We ran r²SCAN+rVV10 on CaMnCl4 [P2/m, no. 10] and found that its a-axis lattice constant is 5.793 Å, its unit-cell edge length b is 3.852 Å, its cell parameter along the c axis is 6.699 Å, its crystallographic density D_x is 2.631 g/cm3, its avg. NN distance r_NN is 2.578 Å and its conventional unit cell angle β is 90.39 °.

When Ba2Zn7Cd [P-4m2, no. 115] (-2% axial strain in the [110] direction) is calculated with r2SCAN, the a-axis lattice constant is 4.529 Å, the cell parameter along the c axis is 11.09 Å, the crystallographic density D_x is 6.172 g/cm3, the avg. NN distance r_NN is 2.811 Å, the shortest Ba–neighbor distance in the first coordination shell is 3.423 Å and the maximum first-shell Ba–neighbour separation r_max is 3.945 Å.

When WNi4Al3 [I4/mmm, no. 139] (+2% axial strain in the [001] direction) is calculated with r2SCAN, the a-axis lattice constant is 4.149 Å, the cell parameter along the c axis is 11.48 Å, the crystallographic density D_x is 8.390 g/cm3, the avg. NN distance r_NN is 2.511 Å, the shortest Al–neighbor distance in the first coordination shell is 2.501 Å and the maximum first-shell Al–neighbour separation r_max is 2.934 Å.

When VCo6Ge [P4/mmm, no. 123] (under biaxial strain of -0.5% in the (001) plane) is calculated with PBEsol, the a-axis lattice constant is 3.534 Å, the cell parameter along the c axis is 6.851 Å, the crystallographic density D_x is 9.258 g/cm3, the avg. NN distance r_NN is 2.454 Å, the shortest Co–neighbor distance in the first coordination shell is 2.447 Å and the maximum first-shell Co–neighbour separation r_max is 2.499 Å.